Computed values

* PZT 50/50 [P4mm], +2.4% biaxial strain in the (001) plane: LDA effective mass of electrons 0.85 m0
* wurtzite ZnSe [P63mc]: PBE effective mass of electrons 0.09 m0 [experiment: ZnSe (cubic, F-43m): electron mass = 0.17 m_e]
* β-quartz germanium oxide [P6222]: r2SCAN effective mass of electrons 0.39 m0
* Hf1 Ni1 O3 [R3c], on the lattice of NiTiO3: PBEsol (remark: doubtful) effective mass of electrons 3.55 m0
* Mo3 S8 W1 [P-6m2], +0.5% biaxial strain in the (0001) plane: GFN1-xTB (tight binding) (remark: doubtful: it relaxed to a cell whose proportions differ from the given one's by over 8%) effective mass of electrons 0.86 m0
* Ba1 O6 Pb1 Sn2 [I-42m], +1.5% biaxial strain in the (001) plane: PBE effective mass of electrons 0.48 m0
* HfZrGe2O8 [I-4], -1.5% uniaxial strain along [110]: PBE effective mass of electrons 0.79 m0
* manganese dibromide [C2/m]: r2SCAN+rVV10 (remark: doubtful) effective mass of electrons 1.69 m0
* B1 rubidium bromide, +3% biaxial strain in the (110) plane: PBEsol effective mass of electrons 0.37 m0
* MgZn4O5 [P3m1], +3% uniaxial strain along [1-100]: PBEsol effective mass of electrons 0.19 m0
* Cd1 Mg1 Te4 Zn2 [Cm], +2.25% biaxial strain in the (001) plane, other dimensions held: PBE effective mass of electrons 0.08 m0
* La2 O6 Pb1 Sn1 [R3]: PBEsol effective mass of electrons 1.71 m0